We ran r²SCAN+rVV10 on BaPbV2O7 (space group Cc) and found that its mean refractive index change per unit pressure is 13.05 10⁻³ per GPa, its maximum acousto-optic figure of merit M2 for longitudinal waves is 22.28 10⁻¹⁵ s³/kg and its maximum n⁷p²/(ρv) for Brillouin scattering is 456 10⁻⁹ m² s/kg.

When Na3SbTe3 (space group P213, No. 198) is calculated with r²SCAN+rVV10, the mean refractive index change per unit pressure is 135.73 10⁻³ per GPa, the stress-optical constant C_max is 71.69 per TPa, the maximum acousto-optic figure of merit M2 for longitudinal waves is 547.83 10⁻¹⁵ s³/kg and the maximum n⁷p²/(ρv) for Brillouin scattering is 5352 10⁻⁹ m² s/kg.